Compound; Symmetry; Theory; Average volume per atom [Å³/atom]
tetragonal ScIrFeB₂; I4̄m2; r2SCAN+rVV10; 11.4
ZrSnTe10; Amm2; r2SCAN+rVV10; 34.9
cubic TiMnPtAl; F4̄3m; DFT-r2SCAN; 13.6
tetragonal Ta₄Ir₅P₅; I4̄; MACE-MPA-0 (machine-learned potential); 18.0